First-principles data

DFT (r2SCAN) predicts that tin incorporated on the zirconium sublattice in cubic ZrN in #225 has a q_Bader(Sn) of 1.85 e, a local magnetic moment on Sn of 0.0 μB, a relaxation volume of 2.7 Å³ and a shortest Sn-N interatomic distance of 2.26 angstrom. r2SCAN on r2SCAN+rVV10 geometries gives a free-standing (001) slab of polar orthorhombic (Pca21) HfO2 with 6 cation layers (polar axis c, with 1 × (O replaced by 2 Cl) on each face per 26 Å² cell, faces named by its polarization as cut) (remark: not checked against measurements; the film left that phase as it relaxed, and what it became depends on the search) a surface excess energy per unit area, averaged over the top and bottom surfaces and referenced to the crystal and free HCl and H2O at 0 K of 1.193 J m-2, an E_form referenced to monoclinic P21/c bulk and free molecular HCl and H2O at 0 K of 386.8 meV per cation and a vacuum level offset ΔE_vac (positive polar face minus negative polar face) of -0.11 eV.